Calculated properties

formula, space group, system, theory, remark, EA [eV]
BiSbSeTe2, R3m, "sheet, 2 layers", HSE06@PBE, doubtful, 4.27